According to r2SCAN meta-GGA, Al3 Sc12 Ti1 (P4/mmm) has a mean Bader atomic volume of scandium of 16.7 Å3, a mean Bader atomic volume of titanium of 38.1 Å3 and a mean Bader atomic volume of aluminum of 36.7 Å3. According to r2SCAN meta-GGA, Co1 Ni3 Rh3 (P6$_3$/m) has a mean Bader atomic volume of cobalt of 10.2 Å3, a mean Bader atomic volume of nickel of 10.6 Å3 and a mean Bader atomic volume of rhodium of 14.5 Å3.